decomposition of surface-bound CF₂O to surface-bound CF₂ and oxygen adatom on Rh(111) by r2SCAN+rVV10//rev-vdW-DF2 (remark: the same calculation in rev-vdW-DF2 missed its lab check; the slab's lower magnetic state isn't used) -> intrinsic activation energy of the surface step, from the adsorbed reactant 1.04 eV, apparent activation energy relative to the gas-phase reactant 0.16 eV
decomposition of surface-bound RuO₃ to surface-bound RuO₂ and oxygen adatom on Ru(10-11) by rev-vdW-DF2 (remark: this method missed its lab check) -> intrinsic activation energy of the surface step, from the adsorbed reactant 0.12 eV, apparent activation energy relative to the gas-phase reactant -5.56 eV
reaction Ti(N(CH3)2)3* → Ti(N(CH3)2)2* + N(CH3)2* on N/Ti-terminated TiN(100) by RPBE//rev-vdW-DF2 -> intrinsic activation energy of the surface step, from the adsorbed reactant 1.46 eV
reaction cyclo[C(CH3)CH2CHCHCHCH]* → PhMe* + H* on Mo(110) by optB88-vdW//rev-vdW-DF2 (remark: the same calculation in rev-vdW-DF2 missed its lab check) -> intrinsic activation energy of the surface step, from the adsorbed reactant 0.11 eV
the reaction CNH2* → CNH* + H* on Co(0001) by r2SCAN+rVV10//rev-vdW-DF2 (remark: the same calculation in rev-vdW-DF2 missed its lab check) -> intrinsic activation energy of the surface step, from the adsorbed reactant 1.20 eV
WO((CH₃)₃CN)* → W((CH₃)₃CN)* + O* on W(110) by r2SCAN+rVV10//rev-vdW-DF2 (remark: the same calculation in rev-vdW-DF2 missed its lab check; the saddle has no imaginary mode on a rigid slab; the barrier may be too low, as DFT didn't follow the whole path) -> intrinsic activation energy of the surface step, from the adsorbed reactant 0.87 eV
C₂H₄(ads) → CH₂CH(ads) + H(ads) on tetragonal MoSi₂(110) (Mo/Si termination) by RPBE//rev-vdW-DF2 -> intrinsic activation energy of the surface step, from the adsorbed reactant 0.62 eV, apparent activation energy relative to the gas-phase reactant 0.26 eV
dissociation of adsorbed C₂H₂ into 2 adsorbed CH on the Si-terminated Mo₅Si₃(110) surface by r2SCAN+rVV10//rev-vdW-DF2 (remark: the same calculation in rev-vdW-DF2 missed its lab check) -> intrinsic activation energy of the surface step, from the adsorbed reactant 1.69 eV, apparent activation energy relative to the gas-phase reactant -1.25 eV